Calculations on DyCo2Ge2 (space group I4/mmm) with PBEsol yield a mean density of states in a window of roughly ±0.2 eV centred on E_F of 1.598 states/eV per atom, a spin polarization near the Fermi level of -56.86 % and a largest on-site spin moment of 4.727 μB.
With rMGGAC, we obtain for a (10-10) film of Mg3Y2Au4 (about 8 Å thick (on the ordered crystal's own axes)) a mean density of states in a window of roughly ±0.2 eV centred on E_F of 0.509 states/eV per atom.
With PBEsol, we obtain for In4GeS3 (space group I4/mmm) a mean density of states in a window of roughly ±0.2 eV centred on E_F of 0.256 states/eV per atom, a Voigt–Reuss–Hill shear modulus of 35.13 GPa, a Young's modulus (Voigt–Reuss–Hill average) of 89.92 GPa, an elastic stiffness coefficient c11 of 131.1 GPa, an elastic stiffness coefficient c12 of 36.41 GPa and an elastic stiffness coefficient c13 of 36.73 GPa.
With PBEsol, we obtain for the NiCuSb2 (10-10) surface (space group P-3m1) (10.5-Å-thick slab) a mean density of states in a window of roughly ±0.2 eV centred on E_F of 0.458 states/eV per atom.
Calculations on the Mg2Ag3In (0 1 0) surface (space group Cmmm) (6.9-Å-thick slab) with PBEsol yield a mean density of states in a window of roughly ±0.2 eV centred on E_F of 0.354 states/eV per atom.
With MGGAC, we obtain for a (10-10) film of Mg3La3PdIn2 (about 13 Å thick (on the ordered crystal's own axes), with Sn for the outermost In) a mean density of states in a window of roughly ±0.2 eV centred on E_F of 0.829 states/eV per atom.
Calculations on CaNiGa2 (space group Cmcm) with SG4 yield a mean density of states in a window of roughly ±0.2 eV centred on E_F of 0.462 states/eV per atom.
With vdW-DF-cx, we obtain for the Ga5AlN3As3 (10-10) surface (space group P31m) (16.0-Å-thick slab) a mean density of states in a window of roughly ±0.2 eV centred on E_F of 0.048 states/eV per atom.
Calculations on the Ta3W2Mo (1 1 0) surface (space group P4/mmm) (6.8-Å-thick slab) with SCAN+rVV10 yield a mean density of states in a window of roughly ±0.2 eV centred on E_F of 0.939 states/eV per atom.
Calculations on the AuAg4In (0 1 0) surface (space group Cmmm) (12.5-Å-thick slab) with HSE12 (remark: doubtful) yield a mean density of states in a window of roughly ±0.2 eV centred on E_F of 0.220 states/eV per atom.
With HSE06, we obtain for the (001) surface of TaPt2 (space group Cmcm) (9.5 Å film) a mean density of states in a window of roughly ±0.2 eV centred on E_F of 0.427 states/eV per atom.
With PBEsol, we obtain for the USbS (1 0 0) surface (space group P4/nmm) (6.0-Å-thick slab) a mean density of states in a window of roughly ±0.2 eV centred on E_F of 1.956 states/eV per atom, a spin polarization near the Fermi level of 85.94 % and a largest on-site spin moment of 1.958 μB.
Calculations on the NiAuSn4 (0 0 1) surface (space group P2_1/c) (13.2-Å-thick slab) with r²SCAN+rVV10 (remark: doubtful) yield a mean density of states in a window of roughly ±0.2 eV centred on E_F of 0.505 states/eV per atom.
Calculations on the Ru2RhPt (1 1 0) surface (space group P4mm) (7.6-Å-thick slab) with r²SCAN+rVV10 yield a mean density of states in a window of roughly ±0.2 eV centred on E_F of 1.230 states/eV per atom.
With SOGGA, we obtain for the BaAl2Si2 (1 0 1) surface (space group I4/mmm) (8.0-Å-thick slab) a mean density of states in a window of roughly ±0.2 eV centred on E_F of 0.301 states/eV per atom.
With LDA (VWN), we obtain for a 2D sheet of NiTeS (space group P3m1) (layer count 4) a mean density of states in a window of roughly ±0.2 eV centred on E_F of 0.478 states/eV per atom.